DFT results

r2SCAN meta-GGA gives Pd<sub>8</sub>Sn<sub>2</sub>Se in C2/m a perceptual lightness L* of 80, a CIELAB a* (+ red, − green) of 0.00, a CIELAB b* of 8 and a CIELAB chroma C* of 8.